Formula, Symmetry, Case, Theory, Remark, Result
aqueous-phase scission of the Si-O linkage by HF2⁻ in the Si(CH3)(OH)2-OSiH3 cluster representing an organosilicate low-κ dielectric, -, "no additional explicit waters, 1 M etchant, associative pathway", ωB97M-V/SMD//B3LYP-D4, "this method missed its lab check; with so few waters the separated reactants lie too high, so the etchant seems too reactive", electronic energy ΔE of the prereaction complex referenced to the free reactants -46.9 kJ mol⁻¹; electronic energy of TS1 (Si–F bond formation) relative to the isolated reactants -9.8 kJ mol⁻¹; electronic energy of the adduct intermediate relative to the separated reactants -22.7 kJ mol⁻¹; electronic energy of the second saddle point (Si-O breaking) relative to the separated-reactant asymptote -9.4 kJ mol⁻¹; product complex (PC) electronic energy relative to infinitely separated reactants -47.3 kJ mol⁻¹
"fluorinated anatase TiO2(101), with 10.3 F per nm²", -, "reaction TiH* + F* + SiH4(g) → TiH2* + SiH3F(g) at a top Ti atom (originally bonded to 4 O and 2 F), 1.16 nm² cell", r²SCAN+rVV10, not checked against measurements; a state may be metastable, reaction energy of ligand uptake 0.55 eV
amorphous In-Ga-Zn oxide (In:Ga:Zn = 3:1:1), -, "O atom (bonded to 3 In and 1 Zn at 2.09 to 2.19 Å), defect-free, quenched sample 6", HSE06 on r²SCAN geometries, such values missed their lab check; a learned potential made the glass, ¹⁷O quadrupolar coupling constant C_Q -1.92 MHz
monoclinic HfO2, P21/c, "Ta on Hf's site next to interstitial H, charge 0, atom: O with 1 Ta at 1.97 Å and 2 Hf at 2.09 to 2.18 Å, 2.0 Å from the defect", HSE06 ΔSCF on r²SCAN geometries, such values missed their lab check, O 1s binding energy shift with respect to the corresponding site in the pristine bulk 0.33 eV; ΔEB(O 1s) relative to the perfect-crystal O site average 0.07 eV
interstitial hydrogen near the interface between amorphous Al2O3 and monolayer MoS2, -, "within amorphous Al2O3, 0.4 Å off interface 1, attached to 1 O in charge state q = +1, to 1 S in charge state q = -1", r²SCAN+rVV10, one site in one model; shallow levels aren't counted, charge state of lowest formation energy for EF from Ev to Ec of monolayer MoS2 1 e
protonolysis reaction RhH(CO)4(g) + CH3SH(g) → Rh(CH3S)(CO)4(g) + H2(g), -, -, ωB97M-V on a saddle from the learned potential OrbMol-v2, not checked against measurements; DFT didn't confirm this saddle, singlet TS electronic energy with respect to the isolated reactants 273.8 kJ mol⁻¹
P interstitial in a-Cu50Ta50, -, "inserted into the largest voids, then relaxed, average over sites", PBEsol on r²SCAN geometries, not checked against measurements; a learned potential made the glass, E_sol vs. bulk P -1.38 eV
the reaction WCl6* → WCl5* + Cl* on Si-terminated tetragonal WSi2(112) precovered with 4.8 CH3 per nm², -, 1.24 nm² cell, harmonic transition-state theory on r²SCAN+rVV10//rev-vdW-DF2, "the same calculation in rev-vdW-DF2 missed its lab check on clean surfaces' barriers; the barrier may be too high, as the path starts above the reactants' lowest state; the layer rearranges into a higher form than its reference, and a lower one may exist; any barrier to entering the layer is left out", "log10(sr) at 300 °C, with sr the reactive sticking coefficient without blocking by the layer -0.5"
Al2SiO5/GaN(0001) interface with a nearby oxygen vacancy, -, "3.0 Å into the amorphous Al2SiO5 from interface 1, the Ga face, (0001), of GaN against Al2SiO5, total charge +1, reaction: H in the O vacancy → the vacancy + H on a nearby anion", HSE06 + transition-state theory with a kT/h prefactor, one path at one site in one model; the products have a lower arrangement; not checked against measurements, decadic logarithm of the ZPVE-corrected rate constant of the reverse reaction in s⁻¹ at 125 °C 3.5; decadic logarithm of the ZPVE-corrected rate constant of the reverse reaction in s⁻¹ at 400 °C 7.6
amorphous SiO2 with 4.1 OH/nm², -, "band of the bend of OH bonded to Si (mixed with the Si-O stretch of O bonded to Hf and Si; Si-O stretch of OH bonded to Si; the higher in wavenumber of 2 such; one mode per cell) at the reacting site after the step O-H* + (O)2Hf(C5H5)(NMe2)* → (O)3Hf(C5H5)* + HNMe2 (earlier: HfCp(NMe2)3 binds at O-H and loses NMe2 as HNMe2, then the grafted group loses NMe2 as HNMe2 to another O-H), cell area 1.5 nm²", rev-vdW-DF2, "such values missed their lab check in r2SCAN+rVV10; one small patch, and a learned potential made the glass; the product may have lower forms", harmonic normal-mode frequency 987 cm^-1
InAlP2, P-4m2, indium-site niobium (Nb_In), DFT (r2SCAN), the spin is unsure, no. of unpaired e⁻ (charge +2) 0.0; no. of unpaired e⁻ (charge +1) 1; no. of unpaired e⁻ (charge 0) 2; no. of unpaired e⁻ (charge -1) 3; μ_Nb in the PAW sphere at defect charge state q = +1 0.73 μB; μ_Nb in the PAW sphere at defect charge state q = 0 1.29 μB
4H-SiC, -, "silicon-site mercury (Hg_Si), 4H polytype, charge -1, spin 1/2, on the hexagonal site of Si, about C1 symmetry, nucleus: C with 4 Si at 1.87 to 1.89 Å, 6.41 Å from the atom with the most spin", hybrid DFT (HSE06), -, ¹³C hyperfine tensor eigenvalue with the smallest absolute value 2.99 MHz; intermediate-magnitude principal value of the ¹³C hyperfine tensor 3.07 MHz; ¹³C hyperfine principal value Azz (largest in magnitude) 21.4 MHz; part of the ¹³C hyperfine constant a_iso due to core-electron spin polarization -6.92 MHz
perovskite-type SrTiO3 in which neodymium replaces 6 of the strontium atoms and aluminum replaces 6 of the titanium atoms in 8 formula units, -, a single unstressed quasi-random cell, DFT (LDA), not checked against measurements, formation energy relative to 0.25 perovskite SrTiO3 + 0.75 perovskite NdAlO3 56.8 meV per formula unit
the reaction SiCl3N(CH3)2* → N(CH3)2* + SiCl3* on Mo/Si-terminated tetragonal MoSi2(110), -, -, harmonic transition-state theory on RPBE//rev-vdW-DF2, "only an estimate, as no saddle converged", log10 of the reverse reaction rate per site in s⁻¹ at unit coverages and 300 °C 2.7; log₁₀ of the surface reaction probability per collision from the gas phase at 300 °C -12.7
Si–N scission of a water-solvated silicon nitride cluster (Si(NH2)3-NHSi(OH)3) by HF in combination with the H3O⁺ cation, -, "explicit solvation by 3 extra waters, 1 molar etchant in preassociated form, associative channel", ωB97M-V/SMD//B3LYP-D4, "this method missed its lab check; in ωB97M-V/SMD it lies below a neighboring minimum, so is no barrier from that side", Gibbs free energy of the fourth transition state (2 H transfers) relative to the separated reactants at 25 °C -106.1 kJ mol⁻¹; Gibbs free energy of TS6 relative to the free reactants at 25 °C (H transfer) -136.0 kJ mol⁻¹
scission by HF(aq) with HCl(aq) of the Si–N bond in the Si(NHSiH3)F2-NHSiH3 cluster model of SiN_x, -, "explicit solvation by 3 extra waters, 1 molar etchant in preassociated form, associative channel", PBE0-D3(BJ)/SMD//B3LYP-D4, this method missed its lab check, "free energy of the pre-reaction complex with respect to the isolated reactants at 25 °C 23.6 kJ mol⁻¹; activation free energy ΔG‡ from the isolated reactants to TS1 at 25 °C (H transfer with formation of the Si-F bond) 44.7 kJ mol⁻¹; G(first intermediate, adduct) − G(separated reactants) at 25 °C -9.0 kJ mol⁻¹; ΔG of the second intermediate vs. separated reactants (adduct, 25 °C) -8.6 kJ mol⁻¹; relative Gibbs energy of TS2 (2 H transfers, 25 °C, separated reactants = 0) 0.3 kJ mol⁻¹; Gibbs energy ΔG at 25 °C of the third intermediate (an adduct) referenced to infinitely separated reactants -9.7 kJ mol⁻¹"
gaseous Cr(CO)4(PMe3), -, name: tetracarbonyl(trimethylphosphine)chromium, G0W0@ωB97X-D3(BJ)//ωB97X-D3(BJ), not checked against measurements, "electron binding energy of occupied level 13, numbered downward from the highest with degenerate levels taken together 15.0 eV; electron binding energy of occupied level 14, numbered downward from the highest with degenerate levels taken together 15.3 eV; electron binding energy of occupied level 15, numbered downward from the highest with degenerate levels taken together 15.4 eV; electron binding energy of occupied level 16, numbered downward from the highest with degenerate levels taken together 15.5 eV; electron binding energy of occupied level 17, numbered downward from the highest with degenerate levels taken together 15.6 eV; electron binding energy of occupied level 18, numbered downward from the highest with degenerate levels taken together 16.0 eV"
MoHCp2 adsorbed on Si-terminated Mo5Si3(110), -, -, r²SCAN+rVV10//rev-vdW-DF2, the same calculation in rev-vdW-DF2 missed its lab check, "reaction energy of formation from solid molybdenum, gaseous CH4 and gaseous H2 11.16 eV"
gaseous BMe2(Me-amd), -, "name: (N,N'-dimethylacetamidinato)dimethylborane", binary-encounter-Bethe (BEB) theory on G0W0 levels//ωB97X-D3(BJ), not checked against measurements, total ionization cross section at an incident electron energy of 10 eV 0.312 Å²; total ionization cross section at an incident electron energy of 12 eV 1.15 Å²; total ionization cross section at an incident electron energy of 15 eV 3.47 Å²; total ionization cross section at an incident electron energy of 20 eV 8.94 Å²; total ionization cross section at an incident electron energy of 30 eV 16.9 Å²; total ionization cross section at an incident electron energy of 50 eV 23.3 Å²
a-InGaZnO (In:Ga:Zn = 4:2:3), -, "Ga atom (bonded to 4 O; 3.23 Å from the defect) at an O vacancy (charge +2; the missing O was bonded to 1 In, 1 Ga and 1 Zn; nearest metals In at 2.3 Å, Zn at 2.7 Å, Zn at 2.7 Å, Ga at 3.2 Å and Ga at 3.4 Å)", DFT (r2SCAN), such values missed their lab check; a learned potential made the glass; includes a lasting rearrangement of the glass, nuclear quadrupole coupling constant C_Q of ⁷¹Ga -21.3 MHz; asymmetry parameter η of the electric field gradient tensor 0.81
SiO2 layer on Si0.75Ge0.25(110) strained to match silicon in-plane, -, "Si dangling bond (backed by three Si, a centre of the Pb family) near the interface, 0.9 Å into the Si0.75Ge0.25 from interface 1, total charge -1, reaction: Si-H + H in a bond of the channel → bare Si + H2", DFT (r2SCAN), one path at one site in one model; the bonds that change differ from those named; the same calculation in HSE06 missed its lab check, "Ea (forward) 0.67 eV; Ea,rev 0.88 eV; ΔE = E_final − E_initial -0.21 eV"
pristine InP(110), -, "reaction Sb(CH3)3(g) → Sb(CH3)2* + CH3* (dissociative adsorption; Sb(CH3)2 goes to the P atom and CH3 to the In atom) at two bonded surface atoms (bare In and bare P), 1.47 nm² supercell", HSE06-D3(BJ)//r²SCAN+rVV10, r2SCAN+rVV10 missed its lab check on barriers; a higher saddle may lie on the way, "transition-state energy above the adsorbed reactants 2.00 eV; energy of the transition state with respect to the infinitely separated reactants 0.64 eV; Ea,rev 2.18 eV"
Al3Hf, I4/mmm, "vacancy–nitrogen defect pair (V_Hf–N_i), Strukturbericht D0_22", RPBE + defect scattering theory, not checked against measurements, direction-averaged residual resistivity per atomic percent in the dilute limit 35.7 μΩ cm per at.%
amorphous InGaZnO4 with 6.9 OH/nm², -, "band of the O-H stretch of OH bonded to Ga (one mode per cell) at the reacting site before the step O-H* + O-SiMe2(NMe2)* → (O)2SiMe2* + HNMe2 (earlier: SiMe2(NMe2)2 binds at O-H and loses NMe2 as HNMe2), cell area 1.2 nm²", DFT (PBEsol), "one small patch, and a learned potential made the glass", mean length of the bonds involved in the stretch 0.974 Å